The reaction SiH(NMe2)3 → SiH(NMe2)2* + NMe2* (dissociative adsorption) on bare Si(100), with buckled dimers (p(2×2)) (1.18 nm² cell) was studied in r²SCAN+rVV10, where its Si···Si distance at the TS (bond formation) equals 2.84 Å, its saddle-point distance R(N···Si) of the bond formed in the reaction equals 1.92 Å, its TS bond length of the scissile Si-N bond equals 1.96 Å and its lower limit of the transition-state imaginary vibrational frequency equals 431 cm-1.